First-principles data

formula, symmetry, functional, remark, result
GeMn2Ni2Sb, P-4m2, r2SCAN, -, total magnetic moment per atom 1.24 μ_B/atom
Cs7PdAsP, Amm2, r2SCAN, -, cell volume per atom 76.3 A^3/atom
Na3BO3 (trisodium orthoborate), P21/m, HSE06, -, calculated E_gap 3.93 eV
Sr(IO3)2, P-3, "an optimally tuned hybrid (PBE-based, with a spin-orbit correction)", -, calculated band gap indirectness (E_dir − E_g) from the optimally tuned hybrid 0.45 eV
Cs2HNa, R-3m, r2SCAN+rVV10, -, calculated E_gap 0.00 eV
Cl6TlW, P42/mmc, r2SCAN+U+rVV10, the magnetic order is undecided, total magnetic moment per atom 0.12 μ_B/atom
Cl3LiV, P6322, HSE06, -, max. atomic moment 2.44 Bohr magnetons; μ_0M 0.00 T; energetic preference for ferromagnetism over the lowest-lying alternative ordering -134 meV per magnetic atom
Mn2Ni2Zn, I4mm, r2SCAN, -, total magnetic moment per atom 1.86 μ_B/atom